- TaAl₁₂ in Im3̄, cubic: DFT (r2SCAN) bulk modulus 83 GPa
- YMgAu4Zn2 in R-3m: DFT (r2SCAN) bulk modulus 97 GPa
- AgGa₂ in P4/mmm, tetragonal: DFT (r2SCAN) bulk modulus 73 GPa
- Sr₂Pt₈Ge in Amm2, orthorhombic: DFT (r2SCAN) bulk modulus 155 GPa